Computed values

Crystal; System; Method; Remark; ΔE vs. wurtzite (B4) [meV per formula unit]
layered hexagonal (held flat) AlN with Mg on 12.5% of the cation sites and Hf on 12.5% of the cation sites, with the dopants confined to every second basal plane; σ = 0, Al₃₆Mg₆Hf₆N₄₈ supercell; DFT-LDA; not checked against measurements; 102.5
Mg-doped rocksalt ZnS with 41.7% of the cation sites substituted; stress-free, Zn₂₈Mg₂₀S₄₈ SQS supercell, one configuration; DFT (r2SCAN); the same calculation in r2SCAN+rVV10 missed its lab check; 338.0
zinc blende AlN with B on 8.33% of the cation sites and Gd on 8.33% of the cation sites; stress-free, one quasi-random Al40B4Gd4N48 cell; DFT (r2SCAN); not checked against measurements; 51.0
zb-ZnO:Na,Al with Na on 25% and Al on 25% of cation sites; stress-free, Zn₂₄Na₁₂Al₁₂O₄₈ SQS supercell, one configuration; r2SCAN+rVV10; not checked against measurements; 32.1
planar-constrained layered hexagonal phase of Al₀.₇₅Sc₀.₂₅N with 4.17% of the cations replaced by Ca and 4.17% of the anions by O; stress-free, Al₃₄Sc₁₂Ca₂N₄₆O₂ SQS supercell, one configuration; HSE06 on r2SCAN+rVV10 geometries; not checked against measurements; 122.8
rock salt Zn0.67Mg0.33O with Se on 4.17% of the anion sites; stress-free, one quasi-random Zn32Mg16O46Se2 cell; DFT-LDA; the same calculation in r2SCAN+rVV10 missed its lab check; 110.8
rock salt ZnO with Li on 8.33% of the cation sites and Al on 8.33% of the cation sites; stress-free, one quasi-random Zn40Li4Al4O48 cell; DFT (r2SCAN); the same calculation in r2SCAN+rVV10 missed its lab check; 130.9
zinc-blende-type Zn₀.₆₇Mg₀.₃₃O alloyed with In, with cation-site fractions of 4.17% In and 2.08% compensating vacancies; stress-free, Zn₂₉Mg₁₆In₂O₄₈ SQS supercell, one configuration; DFT-LDA; not checked against measurements; 37.0